Calculated properties

barium manganese tantalum oxide (BaMnTaO$_5$) in #62 by r2SCAN+U => density 6.76 g/cm³, energy above competing phases 77 meV/atom